{"formula": "AlN (aluminium nitride)", "case": "B_Al–B_Al pair, charge +1, spin 1/2, about C1 symmetry, nucleus: Al with 4 N at 1.88 to 1.93 Å, 4.29 Å from the atom with the most spin", "xc": "HSE06", "aluminum-27 nuclear quadrupole coupling eQV_zz/h [MHz]": 2.21, "η": 0.68, "Voronoi atomic spin population ρ [electrons]": 0.011, "s contribution to the site's PAW-sphere spin magnetisation [electrons]": 0.002, "net p-electron spin within the atom's projector augmented-wave sphere [electrons]": 0.006, "d-projected spin magnetization within the atom's PAW sphere [electrons]": 0.002}
{"formula": "the aqueous cleavage of the Si-Ge bond of Si(GeH3)(SiH3)(OH)-GeH3 (a cluster model of SiGe) by F⁻", "case": "3 further explicit waters, etchant at 1 mol/L, associative path", "xc": "ωB97M-V/C-PCM//B3LYP-D4", "remark": "this method missed its lab check; the change with temperature is unreliable; ωB97M-V's barriers for Ge and SiGe are far above those from measured etch rates", "lg(k/s⁻¹) per bond from Eyring theory at 80 °C and c(etchant) = 1 mol/L": 6.2}
{"formula": "wet-etch step in which aqueous F⁻ breaks the Al-N bond of the AlN cluster model AlF2(H2O)-NHAl(OH)2(H2O)", "case": "3 added explicit waters, c(etchant) = 1 mol/L, via initial addition of the new group to the metal", "xc": "r2SCAN-D4/SMD//B3LYP-D4", "remark": "this method missed its lab check; includes the metal's uptake of water; the metal may hold too few waters; forms with a further bridge, which can be much lower, were left out", "Gibbs free energy of the reactant complex relative to the separated reactants at 25 °C [kJ mol⁻¹]": -23.6, "Gibbs energy change at 25 °C on going from the separated reactants to transition state 1 (Al-F formation accompanied by 2 H transfers) [kJ mol⁻¹]": 3.4, "Gibbs free energy of the intermediate (bond intact, new non-water ligand on the metal) relative to the separated reactants at 25 °C [kJ mol⁻¹]": -44.1, "relative free energy of TS2 at 25 °C (Al-N cleavage, separated reactants taken as zero) [kJ mol⁻¹]": 3.7, "ΔGPC relative to isolated reactants (T = 25 °C) [kJ mol⁻¹]": -78.5}
{"formula": "cubic Rh (metallic rhodium)", "sg": "Fm-3m", "case": "F-O pair (F off-centre on a vacant Rh site and interstitial O), separated by 3.93 Å, 1 host atom adjacent to both, 1 Rh around F, 4 Rh around O, 108-site supercell", "xc": "r²SCAN", "change in relaxation volume upon pair formation [Å3]": -1.6, "largest displacement among the host lattice atoms [Å]": 0.60, "Bader charge on F [e]": -0.69, "minimum F-Rh distance [Å]": 2.08, "offset Δr(F) from the lattice site [Å]": 0.24, "Bader charge on O [e]": -0.86}
{"formula": "SiO2 on Si0.75Ge0.25(001) strained to Si", "case": "Ge atom (bonded to 3 Si at 2.36 to 2.37 Å and 1 Ge at 2.43 Å; 4.5 Å from the defect's centre; 7.7 Å into the Si0.75Ge0.25 from the other interface) at interstitial H (charge -1; 8.9 Å into the Si0.75Ge0.25 from the interface) in a stack", "xc": "HSE06", "remark": "one small model of the interface; the alloy is an ordered stand-in", "IAO partial charge on Ge in the ground state [e]": -0.08}
{"formula": "prereaction complex for gas-phase formation of Al(CH3O)3 and C2H6 from Al(C2H5)(CH3O)2 and CH3OH by protonolysis", "case": "spin-zero state", "xc": "r2SCAN-D4//ωB97X-D3(BJ)", "remark": "not checked against measurements", "H − H(separated reactants) at 298 K [kJ mol⁻¹]": -91.7}
{"formula": "Cu(110) (clean)", "case": "band of the rock of CH3 bonded to N (the highest in wavenumber of 4 such; one mode per cell) at the reacting site after the step SiMe3(NMe2) → SiMe3* + NMe2*, cell covering 1.1 square nanometres", "xc": "r2SCAN+rVV10", "remark": "the product may have lower forms", "participation of the named motion in the band [%]": 79}
{"formula": "amorphous SiO2 with 4.1 Si-CH3 per nm²", "case": "one impact of a neutral 25 eV Kr atom, incident along the normal, aimed at a point 0.1 Å from the highest Si atom, on a line that passes 1.28 Å from H 1.7 Å above the top and 1.40 Å from C 0.8 Å above the top, slab at 0 K", "xc": "r2SCAN molecular dynamics", "remark": "not checked against measurements; the total energy wasn't well conserved; one trajectory, not a mean; a learned potential made the glass", "final kinetic energy of the scattered Kr atom [eV]": 1.39, "E_f/Ei of the scattered Kr [%]": 5.6}